Computed values

adsorbate-free Pt(111), one impact of a neutral 14.3 eV Xe atom, incident at 45° from the normal, on a line that passes 0.89 Å from Pt at the top and 1.11 Å from Pt at the top, slab at 0 K, at the moment of the greatest force on the projectile / RPBE on r2SCAN geometries (remark: not checked against measurements; one trajectory, not a mean) / potential energy relative to the slab at rest and the projectile at infinity 7.71 eV
adsorbate-free W(100), one impact of a neutral 25 eV He atom, incident along the normal, on a line that passes 1.87 Å from W at the top and 0.60 Å from W 1.5 Å below the top, slab at 0 K, at the moment of the greatest force on the projectile / RPBE on r2SCAN geometries (remark: not checked against measurements; one trajectory, not a mean) / potential energy relative to the slab at rest and the projectile at infinity 17.98 eV